formula  case  theory  remark  result
clean TiN(100)  F atom (in C4F6; bonded to C; F-C 1.30 Å; one of 2 alike) of reacted octafluorocyclobutane (split into C4F6 (on Ti) and 2 × F (on Ti)), coverage 0.86 per nm²  RPBE ΔSCF on r2SCAN+rVV10 geometries  its lab check passed, but had no case like this; other products may be lower; a charge-transfer final state, so the main line may lie higher  core-level F 1s binding energy (from the Fermi level, calibrated to one measured line) 689.04 eV
fluorinated monoclinic HfO2(-111), with 18.3 F per nm²  surface F atom (bonded to 2 Hf; 3.0 Å below the adsorbate-free surface's top heavy atom) beside intact adsorbed acetylacetone (enol), coverage 0.76 per nm²  HSE06 ΔSCF on r2SCAN+rVV10 geometries  its lab check passed, but had no case like this; the surface is metastable, as it has a lower form; a bond of the surface opens  core-level F 1s binding energy (from the vacuum level of the adsorbate-free surface, calibrated to one measured line) 693.43 eV
F-covered AlN(0001) (3 F per 4 topmost Al)  surface F atom (bonded to Al; level with the adsorbate-free surface's top heavy atom; one of 5 alike) beside reacted AlCl3 (split into AlCl2 (on Al and F) and Cl (on Al)), coverage 1.00 per nm²  r2SCAN ΔSCF on r2SCAN+rVV10 geometries  its lab check passed, but had no case like this; the slab has an unscreened polarization field; the slab's own field lowers the top's lines by roughly 0.55 eV against the substrate's; other products may be lower  core-level F 1s binding energy (from the vacuum level of the adsorbate-free surface, calibrated to one measured line) 690.05 eV
clean Mo(110) surface  F atom (in F3Si; bonded to Si) of reacted SiF4 (split into F3Si (on Mo) and F (on Mo)), coverage 0.89 per nm²  r2SCAN ΔSCF on r2SCAN+rVV10 geometries  its lab check passed, but had no case like this; other products may be lower  core-level F 1s binding energy (from the Fermi level, calibrated to one measured line) 685.93 eV
clean W(110) surface  F atom (bonded to 2 W of the surface) of the adsorbed product of the step WF6 → WF5* + F*, coverage 0.88 per nm²  RPBE ΔSCF on r2SCAN+rVV10 geometries  its lab check passed, but had no case like this; the product may have lower forms  core-level F 1s binding energy (from the Fermi level, calibrated to one measured line) 684.34 eV
α-cristobalite SiO2(101) with OSiMe3 and OH coverages of 2.4 and 2.4 nm⁻²  F atom (bonded to Si of the surface; one of 2 alike) of reacted ClF3 (split into CH3Cl (with CH3 from the slab, with no bond to the surface), CH3F (with CH3 from the slab, with no bond to the surface) and 2 × F (on Si)), coverage 0.61 per nm²  PBEsol ΔSCF on r2SCAN+rVV10 geometries  its lab check passed, but had no case like this; one of several forms of this termination; other products may be lower  core-level F 1s binding energy (from the vacuum level of the adsorbate-free surface, calibrated to one measured line) 690.90 eV
clean (0001)-oriented α-Al2O3 surface  F atom (bonded to Si, and to Al of the surface; F-Si 1.74 Å, F-surface Al 1.84 Å) of intact adsorbed SiF4, coverage 0.73 per nm²  r2SCAN ΔSCF on r2SCAN+rVV10 geometries  its lab check passed, but had no case like this; partly dissociated, with a bond stretched by over 18%; a bond of the surface opens  core-level F 1s binding energy (from the vacuum level of the adsorbate-free surface, calibrated to one measured line) 692.75 eV
clean RuAl(110)  F atom (bonded to Al and Ru of the surface) of reacted XeF2 (split into Xe (on Ru), F (on Al) and F (on Al and Ru)), coverage 1.00 per nm²  RPBE ΔSCF on r2SCAN+rVV10 geometries  its lab check passed, but had no case like this; other products may be lower  core-level F 1s binding energy (from the Fermi level, calibrated to one measured line) 684.03 eV
amorphous InGaZnO4 surface at a coverage of 6.9 OH per nm²  F atom (bonded to Si; F-Si 1.66 Å) of intact adsorbed SiF4, coverage 0.86 per nm²  r2SCAN ΔSCF on r2SCAN+rVV10 geometries  its lab check passed, but had no case like this; one small patch, and a learned potential made the glass; the surface is metastable, as it has a lower form; a bond of the surface opens  core-level F 1s binding energy (from the vacuum level of the adsorbate-free surface, calibrated to one measured line) 691.53 eV
β-Si3N4(0001) with 6.0 NH2 and 6.0 NH per nm²  F atom (in F5Mo; bonded to Mo; F-Mo 1.90 Å; one of 4 alike) of the adsorbed product of the step N-H* + MoF6 → N-MoF5* + HF, coverage 0.67 per nm²  PBEsol ΔSCF on r2SCAN+rVV10 geometries  its lab check passed, but had no case like this; the product may have lower forms  core-level F 1s binding energy (from the vacuum level of the adsorbate-free surface, calibrated to one measured line) 687.91 eV
(2×2)-O/Ru(0001) (0.25 ML, hcp hollow)  F atom (bonded to Hf, and to Ru of the surface; one of 2 alike) of intact adsorbed HfF4, coverage 0.99 per nm²  r2SCAN ΔSCF on r2SCAN+rVV10 geometries  its lab check passed, but had no case like this  core-level F 1s binding energy (from the Fermi level, calibrated to one measured line) 684.03 eV
bare NiSi(010), in the setting Pnma, whose b is the shortest axis  F atom (in C4F6, which has no bond to the surface; bonded to C; F-C 1.34 Å; one of 4 alike) of reacted octafluorocyclobutane (split into C4F6 (with no bond to the surface) and 2 × F (on Si)), coverage 0.89 per nm²  r2SCAN ΔSCF on r2SCAN+rVV10 geometries  its lab check passed, but had no case like this; the thin slab distorts; the surface is metastable, as it has a lower form; other products may be lower; a charge-transfer final state, so the main line may lie higher  core-level F 1s binding energy (from the Fermi level, calibrated to one measured line) 688.02 eV
bare Si(100) p(2×2) surface with tilted dimers  F atom (in C4F6, which has no bond to the surface; bonded to C; F-C 1.30 Å; one of 2 alike) of reacted octafluorocyclobutane (split into C4F6 (with no bond to the surface) and 2 × F (on Si)), coverage 0.85 per nm²  r2SCAN ΔSCF on r2SCAN+rVV10 geometries  its lab check passed, but had no case like this; other products may be lower; less sure, as electrons probably drifted into a level that the hole pulls down  core-level F 1s binding energy (from the vacuum level of the adsorbate-free surface, calibrated to one measured line) 693.94 eV
bare monoclinic ZrO2(-111)  F atom (in C4F4; bonded to C, and to Zr of the surface) of reacted hexafluorobutadiene (split into C4F4 (on O and Zr) and 2 × F (on Zr)), coverage 0.75 per nm²  HSE06 ΔSCF on r2SCAN+rVV10 geometries  its lab check passed, but had no case like this; other products may be lower  core-level F 1s binding energy (from the vacuum level of the adsorbate-free surface, calibrated to one measured line) 691.61 eV
amorphous HfO2 between TiN(001) electrodes with 5.2 more O per nm²  added F atom (bonded to 2 Hf at 2.06 to 2.08 Å with an angle of 143°; 2.5 Å into the amorphous HfO2 from the electrode's outer plane) at interstitial F (2.5 Å into the amorphous HfO2 from the electrode's outer plane) in a stack  LAK ΔSCF on r2SCAN geometries  atoms' shifts narrowly missed their lab check; one small model of the interface; the stack has a lower, rebuilt form; includes a wider rearrangement of the stack; atoms move off their sites; the oxide's binding energies are probably too high  core-level F 1s binding energy (from the Fermi level, calibrated to one measured line) 685.41 eV
fluorinated anatase TiO2(101), with 5.2 terminal F and 5.2 bridging F per nm²  surface F atom (bonded to Ti; level with the surface's top heavy atom; one of 6 alike)  PBEsol ΔSCF on r2SCAN+rVV10 geometries  its lab check passed, but had no case like this  core-level F 1s binding energy (from the vacuum level, calibrated to one measured line) 691.04 eV
clean CoSi2(111) surface with Si–Co–Si trilayer termination  F atom (bonded to Ti; F-Ti 1.76 Å) of intact adsorbed TiF4, coverage 0.91 per nm²  r2SCAN ΔSCF on r2SCAN+rVV10 geometries  its lab check passed, but had no case like this  core-level F 1s binding energy (from the Fermi level, calibrated to one measured line) 684.49 eV
fluorinated MgO(111), with 13.1 bridging F per nm²  surface F atom (bonded to 3 Mg; level with the surface's top heavy atom; one of 12 alike)  PBEsol ΔSCF on r2SCAN+rVV10 geometries  its lab check passed, but had no case like this  core-level F 1s binding energy (from the vacuum level, calibrated to one measured line) 692.08 eV
a-HfO2/a-SiO2 between TiN(001) electrodes with 1.7 extra O atoms per nm²  added F atom (bonded to 1 Ti at 1.98 Å and 1 Hf at 2.14 Å with an angle of 103°; 1.8 Å into the amorphous HfO2 from the electrode's outer plane) at interstitial F (1.8 Å into the amorphous HfO2 from the electrode's outer plane) in a stack  r2SCAN ΔSCF  atoms' shifts narrowly missed their lab check; one small model of the interface; includes a wider rearrangement of the stack; the oxide's binding energies are probably too high  core-level F 1s binding energy (from the Fermi level, calibrated to one measured line) 684.97 eV
clean NiAl(110)  F atom (bonded to 2 Al of the surface; one of 2 alike) of reacted XeF2 (split into Xe (with no bond to the surface) and 2 × F (on Al)), coverage 1.08 per nm²  PBEsol ΔSCF on r2SCAN+rVV10 geometries  its lab check passed, but had no case like this; other products may be lower  core-level F 1s binding energy (from the Fermi level, calibrated to one measured line) 684.96 eV
model 2 of the amorphous SiO2/amorphous InGaZnO4 heterostructure  added F atom (bonded to 1 Zn at 1.96 Å and 1 Ga at 2.07 Å with an angle of 107°; 2.2 Å into the amorphous InGaZnO4 from the interface) at an O vacancy with added 2 F (charge 0; 1.5 Å into the amorphous InGaZnO4 from the interface) in a stack  r2SCAN ΔSCF on HSE06 geometries  atoms' shifts narrowly missed their lab check; one small model of the interface; includes a wider rearrangement of the stack  core-level F 1s binding energy (from the valence band maximum of amorphous InGaZnO4, calibrated to one measured line) 683.08 eV
bare Ge(100) p(2×2) surface with tilted dimers  F atom (bonded to Ge of the surface; one of 2 alike) of reacted F2 (split into 2 × F (on Ge)), coverage 0.78 per nm²  HSE06 ΔSCF on r2SCAN+rVV10 geometries  other products may be lower  core-level F 1s binding energy (from the vacuum level of the adsorbate-free surface, calibrated to one measured line) 688.61 eV